Ba3SrNb2O9 (space group P-3m1, no. 164), -1.2% biaxial strain in the (0001) plane by r2SCAN -> lowest zone-center optical phonon frequency (negative if imaginary) -83.50 cm^-1, orientationally averaged electronic relative permittivity ε_r,∞ 4.217, mean long-wavelength refractive index 2.054, birefringence (n_e − n_o) -0.083